Task: estimate the optB88-vdW//r2SCAN+rVV10 result for the reaction N-H* + MoCl5 → N-MoCl4* + HCl at a full inhibitor layer of 1,2,4-triazole (bound by triazole + NH2* → C2H2N3* + NH3; 3.4 per nm²), less one molecule per cell, on amorphous Si<sub>3</sub>N<sub>4</sub> with 4.3×10¹⁴ cm⁻² NH<sub>2</sub> and 4.3×10¹⁴ cm⁻² NH (1.16 nm² surface unit cell) (remark: not checked against measurements; an unconfirmed saddle; its edge-sharing tetrahedra may be unusually reactive; one patch of a glass that a learned potential made; the slab has a lower form).
Answer: E<sub>TS</sub> relative to the separated reactants -0.19 eV, activation energy E<sub>a</sub> referenced to the adsorbed state 1.47 eV and TS energy on the inhibited surface relative to that on the uninhibited surface, each at its best site 0.83 eV

Task: estimate the optB88-vdW//r2SCAN+rVV10 result for the reaction O-H* + Hf(NEtMe)4 → O-Hf(NEtMe)3* + HNEtMe (Hf(NEtMe)4 = tetrakis(ethylmethylamido)hafnium) at a full inhibitor layer of trimethoxy(propyl)silane (bound by Si(nPr)(OMe)3 + H* → SiC5H13O2* + CH4O; 2.8 per nm²), less one molecule per cell, on amorphous SiO2 with 4.1 OH per nm² (1.45 nm² cell) (remark: not checked against measurements; from a constrained structure, not a true saddle; one patch of a glass that a learned potential made; the slab has a lower form).
Answer: E<sub>TS</sub> relative to the separated reactants -1.47 eV

Q: What does optB88-vdW//r2SCAN+rVV10 give for the reaction Ru(EtCp)2 → C14H17Ru* + H* (by C-H scission; Ru(EtCp)2 = bis(ethylcyclopentadienyl)ruthenium) at a full inhibitor layer of ethanethiol (bound by EtSH → C2H5S* + ½ H2; 6.3 per nm²) on Ru(0001) (clean surface) (1.57 nm² surface unit cell) (remark: not checked against measurements; a higher saddle may lie on the way; an unconfirmed saddle)?
A: The E<sub>TS</sub> relative to the separated reactants is 2.15 eV, the activation energy E<sub>a</sub> referenced to the adsorbed state is 3.02 eV and the TS energy on the inhibited surface relative to that on the uninhibited surface, each at its best site is 3.83 eV.

Task: estimate the rev-vdW-DF2//r2SCAN+rVV10 result for the reaction HfCp(NMe2)3 → C11H22HfN3* + H* (by C-H scission; HfCp(NMe2)3 = (cyclopentadienyl)tris(dimethylamido)hafnium) at a full inhibitor layer of bis(dimethylamino)dimethylsilane (bound by SiMe2(NMe2)2 → SiC4H12N* + C2H6N*; 1.3 per nm²), less one molecule per cell, on W(110) (clean surface) (1.48 nm² surface unit cell) (remark: not checked against measurements; an unconfirmed saddle).
Answer: E<sub>TS</sub> relative to the separated reactants -1.31 eV, activation energy E<sub>a</sub> referenced to the adsorbed state 0.49 eV and TS energy on the inhibited surface relative to that on the uninhibited surface, each at its best site 1.36 eV

Task: estimate the optB88-vdW//r2SCAN+rVV10 result for the reaction [C6H5S]* + Ru(EtCp)2 → EtCp* + [C6H5S]Ru(EtCp) (Ru(EtCp)2 = bis(ethylcyclopentadienyl)ruthenium) at a full inhibitor layer of benzenethiol (bound by PhSH → C6H5S* + ½ H2; 2.8 per nm²) on bare TiN(100) surface (1.78 nm² surface unit cell) (remark: not checked against measurements; from a constrained structure, not a true saddle; the constraint may raise the top; the products lie above the transition state).
Answer: E<sub>TS</sub> relative to the separated reactants 1.72 eV

Q: What does HSE06-D3(BJ)//r2SCAN+rVV10 give for the reaction O-H* + MoCl5 → O-MoCl4* + HCl at a full inhibitor layer of aniline (bound by aniline + OH* → C6H6N* + H2O; 4.5 per nm²) on amorphous Al<sub>2</sub>O<sub>3</sub> with 7.2 OH per 100 Å² of surface (1.11 nm² surface unit cell) (remark: not checked against measurements; from a constrained structure, not a true saddle; one patch of a glass that a learned potential made; the slab has a lower form)?
A: The E<sub>TS</sub> relative to the separated reactants is 3.16 eV and the TS energy on the inhibited surface relative to that on the uninhibited surface, each at its best site is 4.60 eV.

Task: estimate the HSE06-D3(BJ)//r2SCAN+rVV10 with a ωB97M-V cluster correction result for the reaction SiH3(g) + H* → SiH4(g) (abstraction by a radical) at a surface Si atom at a step's edge on hydrogen-covered silicon (001)-2×1 surface containing nonrebonded SB steps (surface cell area 4.73 nm²) (remark: r2SCAN+rVV10 missed its lab check on barriers; a barrierless path may exist).
Answer: E<sub>TS</sub> relative to separated reactants -0.15 eV and reverse barrier from the adsorbed products 0.72 eV

Q: What does rev-vdW-DF2//r2SCAN+rVV10 give for the reaction Hf(NMe2)4 → HfC8H24N4(H)* (in which the surface's O-H bond parts, with what it took from the surface in brackets; Hf(NMe2)4 = tetrakis(dimethylamido)hafnium) at a full inhibitor layer of butylamine (bound by BuNH2 + OH* → C4H10N* + H2O; 4.2 per nm²) on amorphous HfO<sub>2</sub> with 6.7 OH per 100 Å² of surface (1.19 nm² surface unit cell) (remark: not checked against measurements; an unconfirmed saddle; one patch of a glass that a learned potential made)?
A: The E<sub>TS</sub> relative to the separated reactants is 0.43 eV, the activation energy E<sub>a</sub> referenced to the adsorbed state is 1.08 eV and the TS energy on the inhibited surface relative to that on the uninhibited surface, each at its best site is 2.31 eV.

Task: estimate the rev-vdW-DF2//r2SCAN+rVV10 result for the reaction [C4H9O3P]H* + MoCl5 → [C4H9O3P]MoCl4* + HCl at a full inhibitor layer of butylphosphonic acid (bound by BuPO3H2 → PC4H10O3* + ½ H2; 5.9 per nm²), less one molecule per cell, on Mo(110) (clean surface) (1.54 nm² surface unit cell) (remark: not checked against measurements; from a constrained structure, not a true saddle; the reference layer relaxed to a lower form).
Answer: E<sub>TS</sub> relative to the separated reactants 0.99 eV

Task: estimate the r2SCAN on r2SCAN+rVV10 geometries result for the reaction Al-O + H2O → Al-OH + H-O of one molecule with one Al-O bond in amorphous Al2SiO5 (at one 1.81 Å bond picked as typical, with the attacked Al bonded to 4 O, and the leaving O to 3 Al at angles of 110° and 115° to the bond) (remark: barely checked against measurements; a learned potential made the glass; other bonds change too; probably about 0.2 eV too low, to judge by coupled cluster on molecules; the search is unsure in glasses with a metal; the attacked bond doesn't fully break).
Answer: ΔE‡ (relative to the separated gas molecule and glass) 1.83 eV

Task: estimate the r2SCAN+rVV10 result for the reaction Si-N + NH3 → Si-NH2 + H-N of one molecule with one Si-N bond in Si<sub>4</sub>O<sub>5</sub>N<sub>2</sub> glass (at one Si–N bond (1.81 Å) chosen for its low-lying transition state, where the attacked Si has 2 O and 2 N neighbors and the leaving N has 3 Si, at 86° and 150° to the bond) (remark: barely checked against measurements; a learned potential made the glass; probably about 0.2 eV too low, to judge by coupled cluster on molecules).
Answer: ΔE‡ (relative to the separated gas molecule and glass) 0.14 eV

Q: What does rev-vdW-DF2//r2SCAN+rVV10 give for the reaction CoCp2 → Co(C5H5)* + C5H5* (CoCp2 = bis(cyclopentadienyl)cobalt) at a full inhibitor layer of aniline (bound by aniline → C6H6N* + ½ H2; 5.4 per nm²) on Cu(111) (clean surface) (1.48 nm² surface unit cell) (remark: not checked against measurements; a surface atom is drawn up, over an unknown barrier; from a constrained structure, not a true saddle)?
A: The E<sub>TS</sub> relative to the separated reactants is 3.43 eV, the activation energy E<sub>a</sub> referenced to the adsorbed state is 4.04 eV and the TS energy on the inhibited surface relative to that on the uninhibited surface, each at its best site is 2.68 eV.

Task: estimate the ωB97M-V//r2SCAN+rVV10 result for the reaction O-H* + Ru(EtCp)2 → O-Ru(EtCp)* + EtCpH (Ru(EtCp)2 = bis(ethylcyclopentadienyl)ruthenium) at a full inhibitor layer of ethanol (bound by EtOH + OH* → C2H5O* + H2O; 4.5 per nm²), less one molecule per cell, on monoclinic ZrO<sub>2</sub>(-111), hydroxylated (4.5 bridging OH per nm²) (1.33 nm² surface unit cell) (remark: not checked against measurements).
Answer: E<sub>TS</sub> relative to the separated reactants 1.74 eV, activation energy E<sub>a</sub> referenced to the adsorbed state 2.80 eV, TS energy on the inhibited surface relative to that on the uninhibited surface, each at its best site 0.73 eV, reaction energy from the separated reactants to the adsorbed products 1.14 eV and ΔE, separated reactants → separated products 2.15 eV

Task: estimate the optB88-vdW//r2SCAN+rVV10 result for the reaction O-[C3H9Si]* + Ru(EtCp)2 → O-Ru(EtCp)* + [C3H9Si]EtCp (Ru(EtCp)2 = bis(ethylcyclopentadienyl)ruthenium) at a full inhibitor layer of (dimethylamino)trimethylsilane (bound by SiMe3(NMe2) + H* → SiC3H9* + C2H7N; 3.9 per nm²), less one molecule per cell, on amorphous Ta<sub>2</sub>O<sub>5</sub> with 4.7 OH per 100 Å² of surface (1.27 nm² surface unit cell) (remark: not checked against measurements; a higher saddle may lie on the way; from a constrained structure, not a true saddle; one patch of a glass that a learned potential made; the slab has a lower form).
Answer: E<sub>TS</sub> relative to the separated reactants 2.08 eV

Task: estimate the r2SCAN+rVV10 result for the reaction [C4H9S]* + Hf(NMe2)4 → NMe2* + [C4H9S]Hf(NMe2)3 (Hf(NMe2)4 = tetrakis(dimethylamido)hafnium) at a full inhibitor layer of butanethiol (bound by BuSH + OH* → C4H9S* + H2O; 5.2 per nm²), less one molecule per cell, on amorphous InGaZnO<sub>4</sub> with 6.9 OH per 100 Å² of surface (1.16 nm² surface unit cell) (remark: not checked against measurements; from a constrained structure, not a true saddle; one patch of a glass that a learned potential made; the slab has a lower form).
Answer: E<sub>TS</sub> relative to the separated reactants 0.88 eV and activation energy E<sub>a</sub> referenced to the adsorbed state 1.54 eV

Q: What does r2SCAN+rVV10 give for the reaction Si-O + HF → Si-F + H-O of one molecule with one Si-O bond in MgSiO<sub>3</sub> glass (one typical bond, r(Si–O) = 1.7 Å, CN(attacked Si) = 4 O, CN(leaving O) = 2 Si + 1 Mg, θ at O = 110°, 111° relative to the bond) (remark: barely checked against measurements; a learned potential made the glass; other bonds change too; probably about 0.2 eV too low, to judge by coupled cluster on molecules; the search is unsure in glasses with a metal)?
A: The ΔE‡ (relative to the separated gas molecule and glass) is 1.42 eV and the activation energy relative to the molecule's lowest-energy state next to the bond is 0.21 eV.

Q: What does r2SCAN+rVV10 give for the reaction Si-O + H2O → Si-OH + H-O of one molecule with one Si-O bond in OSG network (SiCOH) of composition Si<sub>22</sub>C<sub>22</sub>O<sub>33</sub>H<sub>66</sub> with as many CH3 groups as silicon atoms (one 1.65 Å bond screened for low saddle-point and product energies, nearest neighbours 3 O plus 1 C for the attacked Si and 2 Si for the leaving O, whose bond angle is 128°) (remark: barely checked against measurements; the glass is a bond-switching model; probably about 0.2 eV too low, to judge by coupled cluster on molecules)?
A: The ΔE‡ (relative to the separated gas molecule and glass) is 1.00 eV and the activation energy relative to the molecule's lowest-energy state next to the bond is 1.44 eV.

Task: estimate the rev-vdW-DF2//r2SCAN+rVV10 result for the reaction Ru(EtCp)2 → C14H17Ru* + H* (by C-H scission; Ru(EtCp)2 = bis(ethylcyclopentadienyl)ruthenium) at a full inhibitor layer of aniline (bound by aniline → C6H6N* + ½ H2; 3.4 per nm²), less one molecule per cell, on bare WC(0001), ending in W (0.88 nm² surface unit cell) (remark: not checked against measurements).
Answer: E<sub>TS</sub> relative to the separated reactants -0.55 eV, TS energy on the inhibited surface relative to that on the uninhibited surface, each at its best site 1.93 eV and reaction energy from the separated reactants to the adsorbed products -1.51 eV

Q: What does RPBE//r2SCAN+rVV10 give for the reaction SiH2(g) → SiH2* (addition to dangling bonds; the Si atom bridges the two sites) at two neighbouring atoms of a step's edge (bare C and bare C) on otherwise H-terminated 4H-SiC(0001) with bilayer steps (surface cell area 2.62 nm²) (remark: r2SCAN+rVV10 missed its lab check on barriers; a lower path may exist; a spin crossing wasn't calculated; a structure isn't fully relaxed)?
A: The E<sub>TS</sub> relative to separated reactants is -3.07 eV.